Q: What does r²SCAN give for a defect pair of a Ga-on-As antisite defect and As-site Si in zincblende gallium monoarsenide (charge -1) (remark: such values missed their lab check; one k-point can split like atoms by about 0.3 eV)?
A: The initial-state As 3d core-level binding-energy shift relative to the perfect crystal, averaged over 2 atoms 3.5 Å from the defect center is -0.39 eV, the initial-state As 3d core-level binding-energy shift relative to the perfect crystal, averaged over 2 atoms 5.2 Å from the defect center is -0.24 eV, the initial-state As 3d core-level binding-energy shift relative to the perfect crystal, averaged over 2 atoms 5.3 Å from the defect center is -0.23 eV and the initial-state As 3d core-level shift ΔEB with respect to the perfect crystal for the atom at 5.9 Å from the defect centre is -0.13 eV.